{"formula": "TaNbW4", "sg": "P-3m1", "xc": "PBEsol", "elastic constant C33 [GPa]": 418.3, "elastic constant C44 [GPa]": 132.2, "VRH Poisson's ratio": 0.311, "longitudinal wave velocity of the polycrystalline aggregate [km s⁻¹]": 5.054, "transverse sound velocity vt of the polycrystalline aggregate [km s⁻¹]": 2.648, "θD^el [K]": 348.5}
{"formula": "hexagonal TaZn3", "sg": "P63/mmc", "xc": "PBEsol", "elastic constant C33 [GPa]": 276.1, "elastic constant C44 [GPa]": 69.03, "VRH Poisson's ratio": 0.275, "longitudinal wave velocity of the polycrystalline aggregate [km s⁻¹]": 4.815, "transverse sound velocity vt of the polycrystalline aggregate [km s⁻¹]": 2.684, "θD^el [K]": 365.2}
{"formula": "Ti2IrSi2", "sg": "P4/mbm", "xc": "PBEsol", "elastic constant C33 [GPa]": 271.5, "elastic constant C44 [GPa]": 126.6, "VRH Poisson's ratio": 0.237, "longitudinal wave velocity of the polycrystalline aggregate [km s⁻¹]": 6.741, "transverse sound velocity vt of the polycrystalline aggregate [km s⁻¹]": 3.958, "θD^el [K]": 537.3}
{"formula": "tetragonal SrRh2Zn2", "sg": "I4/mmm", "xc": "PBEsol", "elastic constant C33 [GPa]": 144.4, "elastic constant C44 [GPa]": 38.03, "VRH Poisson's ratio": 0.357, "longitudinal wave velocity of the polycrystalline aggregate [km s⁻¹]": 4.339, "transverse sound velocity vt of the polycrystalline aggregate [km s⁻¹]": 2.048, "θD^el [K]": 259.3}
{"formula": "tetragonal Mg4GaPb", "sg": "P4/mmm", "xc": "r2SCAN", "elastic constant C33 [GPa]": 78.15, "elastic constant C44 [GPa]": 29.84, "VRH Poisson's ratio": 0.240, "longitudinal wave velocity of the polycrystalline aggregate [km s⁻¹]": 4.358, "transverse sound velocity vt of the polycrystalline aggregate [km s⁻¹]": 2.550, "θD^el [K]": 290.3}
{"formula": "tetragonal Sc2HfP2", "sg": "P4/mbm", "xc": "PBEsol", "elastic constant C33 [GPa]": 194.8, "elastic constant C44 [GPa]": 84.32, "VRH Poisson's ratio": 0.214, "longitudinal wave velocity of the polycrystalline aggregate [km s⁻¹]": 5.940, "transverse sound velocity vt of the polycrystalline aggregate [km s⁻¹]": 3.581, "θD^el [K]": 456.8}
{"formula": "hexagonal Zr4InGeN2", "sg": "P-6m2", "xc": "PBEsol", "elastic constant C33 [GPa]": 243.3, "elastic constant C44 [GPa]": 102.8, "VRH Poisson's ratio": 0.276, "longitudinal wave velocity of the polycrystalline aggregate [km s⁻¹]": 5.967, "transverse sound velocity vt of the polycrystalline aggregate [km s⁻¹]": 3.320, "θD^el [K]": 434.5}
{"formula": "tetragonal ScZr2Al", "sg": "P4/mmm", "xc": "PBEsol", "elastic constant C33 [GPa]": 136.7, "elastic constant C44 [GPa]": 68.71, "VRH Poisson's ratio": 0.268}
{"formula": "TiCoSi4", "sg": "R-3m", "xc": "PBEsol", "elastic constant C33 [GPa]": 332.5, "elastic constant C44 [GPa]": 125.0, "VRH Poisson's ratio": 0.274, "longitudinal wave velocity of the polycrystalline aggregate [km s⁻¹]": 7.766, "transverse sound velocity vt of the polycrystalline aggregate [km s⁻¹]": 4.335, "θD^el [K]": 592.2}
{"formula": "tetragonal Sc2BiO", "sg": "P4/nmm", "xc": "PBEsol", "elastic constant C33 [GPa]": 186.7, "elastic constant C44 [GPa]": 22.36, "VRH Poisson's ratio": 0.334}
{"formula": "hexagonal La3Rh2In3", "sg": "P-62m", "xc": "PBEsol", "elastic constant C33 [GPa]": 92.80, "elastic constant C44 [GPa]": 36.68, "VRH Poisson's ratio": 0.343, "longitudinal wave velocity of the polycrystalline aggregate [km s⁻¹]": 3.675, "transverse sound velocity vt of the polycrystalline aggregate [km s⁻¹]": 1.796, "θD^el [K]": 206.3}
{"formula": "rhombohedral In2AuCoSb2", "sg": "R-3m", "xc": "PBEsol", "elastic constant C33 [GPa]": 129.5, "elastic constant C44 [GPa]": 28.78, "VRH Poisson's ratio": 0.354, "longitudinal wave velocity of the polycrystalline aggregate [km s⁻¹]": 3.722, "transverse sound velocity vt of the polycrystalline aggregate [km s⁻¹]": 1.770, "θD^el [K]": 212.0}
{"formula": "rhombohedral HfZn3Al3", "sg": "R-3m", "xc": "HSE06", "elastic constant C33 [GPa]": 150.2, "elastic constant C44 [GPa]": 41.83, "highest zone-center phonon frequency of the computed cell [cm⁻¹]": 359.4, "VRH Poisson's ratio": 0.230, "longitudinal wave velocity of the polycrystalline aggregate [km s⁻¹]": 5.142, "transverse sound velocity vt of the polycrystalline aggregate [km s⁻¹]": 3.046}
{"formula": "tetragonal CaPt4Ge2", "sg": "P42/mnm", "xc": "PBEsol", "elastic constant C33 [GPa]": 254.5, "elastic constant C44 [GPa]": 49.06, "VRH Poisson's ratio": 0.372, "longitudinal wave velocity of the polycrystalline aggregate [km s⁻¹]": 4.200, "transverse sound velocity vt of the polycrystalline aggregate [km s⁻¹]": 1.896, "θD^el [K]": 247.6}
{"formula": "hexagonal ZrTiSn", "sg": "P-62m", "xc": "PBEsol", "elastic constant C33 [GPa]": 146.7, "elastic constant C44 [GPa]": 78.20, "VRH Poisson's ratio": 0.296, "longitudinal wave velocity of the polycrystalline aggregate [km s⁻¹]": 5.296, "transverse sound velocity vt of the polycrystalline aggregate [km s⁻¹]": 2.849, "θD^el [K]": 347.1}
{"formula": "trigonal K2CuCoH6", "sg": "P-3m1", "xc": "PBEsol", "elastic constant C33 [GPa]": 172.9, "elastic constant C44 [GPa]": 6.86, "VRH Poisson's ratio": 0.263, "longitudinal wave velocity of the polycrystalline aggregate [km s⁻¹]": 4.346, "transverse sound velocity vt of the polycrystalline aggregate [km s⁻¹]": 2.465, "θD^el [K]": 352.6}
{"formula": "MgHf2Ni4Al", "sg": "P-3m1", "xc": "PBEsol", "elastic constant C33 [GPa]": 235.9, "elastic constant C44 [GPa]": 59.70, "VRH Poisson's ratio": 0.322, "longitudinal wave velocity of the polycrystalline aggregate [km s⁻¹]": 5.014, "transverse sound velocity vt of the polycrystalline aggregate [km s⁻¹]": 2.567, "θD^el [K]": 351.7}
{"formula": "Ti3GaN", "sg": "P4/mbm", "xc": "PBEsol", "elastic constant C33 [GPa]": 243.6, "elastic constant C44 [GPa]": 41.45, "VRH Poisson's ratio": 0.344, "longitudinal wave velocity of the polycrystalline aggregate [km s⁻¹]": 6.805, "transverse sound velocity vt of the polycrystalline aggregate [km s⁻¹]": 3.320, "θD^el [K]": 467.7}
{"formula": "tetragonal Nb5Te4", "sg": "I4/m", "xc": "r2SCAN", "elastic constant C33 [GPa]": 104.4, "elastic constant C44 [GPa]": 61.93, "VRH Poisson's ratio": 0.285, "longitudinal wave velocity of the polycrystalline aggregate [km s⁻¹]": 4.195, "transverse sound velocity vt of the polycrystalline aggregate [km s⁻¹]": 2.301, "θD^el [K]": 271.7}
{"formula": "trigonal CaZnO2", "sg": "P3121", "xc": "PBEsol", "elastic constant C33 [GPa]": 146.2, "elastic constant C44 [GPa]": 27.44, "VRH Poisson's ratio": 0.427, "longitudinal wave velocity of the polycrystalline aggregate [km s⁻¹]": 5.638, "transverse sound velocity vt of the polycrystalline aggregate [km s⁻¹]": 2.016, "θD^el [K]": 285.7}
{"formula": "rhombohedral ordered Mg0.25Zn0.75Rh", "sg": "R-3m", "xc": "PBEsol", "elastic constant C33 [GPa]": 327.4, "elastic constant C44 [GPa]": 65.26, "VRH Poisson's ratio": 0.313, "longitudinal wave velocity of the polycrystalline aggregate [km s⁻¹]": 5.360, "transverse sound velocity vt of the polycrystalline aggregate [km s⁻¹]": 2.795, "θD^el [K]": 391.4}
{"formula": "tetragonal ordered HfIn0.5Al0.5", "sg": "P4/mmm", "xc": "HSE06", "elastic constant C33 [GPa]": 181.9, "elastic constant C44 [GPa]": 82.35, "VRH Poisson's ratio": 0.249, "longitudinal wave velocity of the polycrystalline aggregate [km s⁻¹]": 4.350, "transverse sound velocity vt of the polycrystalline aggregate [km s⁻¹]": 2.514, "θD^el [K]": 305.6}
{"formula": "hexagonal ScAgGa", "sg": "P63/mmc", "xc": "PBEsol", "elastic constant C33 [GPa]": 104.3, "elastic constant C44 [GPa]": 45.29, "VRH Poisson's ratio": 0.280, "longitudinal wave velocity of the polycrystalline aggregate [km s⁻¹]": 4.808, "transverse sound velocity vt of the polycrystalline aggregate [km s⁻¹]": 2.658, "θD^el [K]": 337.2}
{"formula": "tetragonal Ti5Ni3", "sg": "P4/mmm", "xc": "PBEsol", "elastic constant C33 [GPa]": 175.2, "elastic constant C44 [GPa]": 73.13, "VRH Poisson's ratio": 0.359, "longitudinal wave velocity of the polycrystalline aggregate [km s⁻¹]": 5.948, "transverse sound velocity vt of the polycrystalline aggregate [km s⁻¹]": 2.791, "θD^el [K]": 388.9}